Compound	Space group	System	Functional	Remark	Result
cubic Mn2CoSn	#216	Cr atom occupying a Mn lattice site (CrMn) (next to 4 Mn and 4 Sn), 1 out of 16	r²SCAN+rVV10	doubtful: the run may have ended in a false, metastable or unconverged electronic or spin state	electronic density of states near the Fermi level (within about 0.4 eV) 0.376 states/eV per atom; DOS spin polarization near E_F -2.77 %; net spin magnetization integrated over the cell 71 μ_B; largest local spin magnetic moment μ_spin 3.915 μ_B
tetragonal HfCu4Zn4	#139	-	r2SCAN	-	V/N 13.7 Å³ per atom
trigonal CrWCN	#156	P atom occupying a N lattice site (PN), 1 out of 9	r2SCAN	-	ΔE_sub 1.81 eV
antiferrodistortive SrTiO3	-	K atom occupying a Sr lattice site (KSr), 1 out of 8	PBEsol	doubtful	net spin magnetization integrated over the cell 0.419 μ_B; largest local spin magnetic moment μ_spin 0.025 μ_B
triclinic SnGe5	#1	-	PBEsol	-	electronic density of states near the Fermi level (within about 0.4 eV) 0.066 states/eV per atom
CoRuPt2Ni3	Imm2	-	r²SCAN+rVV10	doubtful: it includes the strain energy of another functional's geometry	formation energy referenced to the Imm2 phases of CoPt3Ni3 and CoRu3Ni3 13.77 meV/atom
trigonal GeBiTe3	#162	two-dimensional (2D) nanosheet, layer count 2	r²SCAN+D3(BJ)-ATM	-	energy of cleavage 0.24 J m-2
monoclinic Sc3Cu2Al7	#12	Ge atom occupying an Al lattice site (GeAl) (6-fold site), 1 out of 21	PBEsol	-	ΔE_sub 0.04 eV